DFT results

- InGaZnO<sub>4</sub> (amorphous, low density, 5.53 g/cm³), O atom (bonded to 2 Ga and 1 Zn; to 1 In and 2 Ga without the defect; 3.92 Å from the defect) at interstitial H (charge -1; as a hydroxyl; nearest metals In at 2.6 Å, Ga at 2.6 Å, Ga at 3.1 Å, In at 3.3 Å and Ga at 3.4 Å): r2SCAN (remark: not checked against measurements; a learned potential made the glass; metals trap two of the electrons, and in HSE06 such forms are almost never as stable as charge +1; without the cell's charged background, about 0.2 eV higher per unit of positive charge; with the core hole its sign may differ) initial-state O 1s core-level binding energy shift relative to the O average in the defect-free film 0.05 eV, O 1s binding energy shift without final-state effects, relative to the same atom in the absence of the defect -0.80 eV